DFT (PBEsol) run on Y2Co12P7 (space group P-6, #174), point defect As_P (site 1 of 3), 1 out of 14 finished: electronic density of states near the Fermi level (within about 0.4 eV) = 0.689 states/eV per atom, electron spin polarization in an energy window around EF = -3.64 %, net spin magnetization integrated over the cell = 8.572 μ_B, maximum site-projected spin moment = 0.638 μ_B
r2SCAN+rVV10 run on InGeTe3 (space group P-31m, #162) finished: polycrystalline shear modulus in the Voigt-Reuss-Hill approximation = 15.45 GPa, Young's modulus (Voigt–Reuss–Hill average) = 38.89 GPa, elastic tensor component C11 = 78.30 GPa, elastic tensor component C12 = 25.75 GPa, elastic tensor component C13 = 10.40 GPa, elastic tensor component C33 = 28.02 GPa
hybrid DFT (HSE06) run on ZrGe2Si3N8 (space group Imm2), As substituting for N (next to 1 Ge and 3 Si), 1 in 16 finished: computed maximum gap around the Fermi energy = 1.184 eV, computed energy gap between occupied and unoccupied states = 1.184 eV
hybrid DFT (HSE06) run on AgCuNiSn (space group Ama2) finished: computed VBM–CBM gap = 0.00 eV
DFT (r2SCAN) run on Ir finished: electronic density of states near the Fermi level (within about 0.4 eV) = 0.878 states/eV per atom
SOGGA11 run on PbSnSSe (space group Pm, #6), point defect V_S× (next to 1 Pb and 2 Sn), 32-atom cell, chemical potentials of the pure elements (remark: doubtful: it includes the strain energy of another functional's geometry) finished: energy of formation = 1.84 eV
r2SCAN0 run on SrAc2S2H4 (space group I4/mmm, #139), point defect S_i×, calculated in a cell of 45 atoms finished: computed maximum gap around the Fermi energy = 3.456 eV, computed energy gap between occupied and unoccupied states = 3.456 eV
r2SCAN+D3(BJ) run on stibnite Sb2S3, point defect As_S (3-fold site), 1 out of 24 finished: cell parameter a = 11.51 angstrom, unit cell dimension b = 3.822 angstrom, c-axis length = 11.21 angstrom, average bond length at the dopant site (3 nearest neighbors) = 2.685 angstrom, relative variation of the volume per atom = 0.241 %